Computed values

calcium metavanadate in C2/m, ion: Cu, by: interstitial, directions: 1; r2SCAN (on a learned potential's structures, which DFT didn't relax again where its forces were small, with any size correction from that potential's own relaxations) (remark: here with no correction for the supercell's size); lowest energy barrier for long-range migration of interstitial Cu 0.34 eV